DFT results

cubic K$_{2}$UZrO$_{6}$ (space group Fm$\bar{3}$m) by DFT (LDA) -> energy of formation -3.2 eV per atom